Calculations on interstitial B at the coincidence interface of Al3Sc(111) with two sheets of graphene (one solute atom per 0.87 nm², matched at 3:16 surface cells, rotated by 30°, graphene strained by 1.8% and 1.8%) with RPBE+D4 (remark: not checked against measurements; an idealized interface, with no sites tried inside the graphene) yield a segregation energy from an interstitial site in bulk Al3Sc (negative if bound) (most stable site) of -0.76 eV. Calculations on interstitial N at the coincidence interface of Al3Sc(111) with N-terminated WC-type TaN(0001) (one solute atom per 0.87 nm², matched at 1:4 surface cells, rotated by 0°, TaN strained by -1.6% and -1.6%) with DFT-r2SCAN (remark: not checked against measurements; an idealized interface, with no sites tried inside the TaN) yield a segregation energy from an interstitial site in bulk Al3Sc (negative if bound) (most stable site) of -0.34 eV.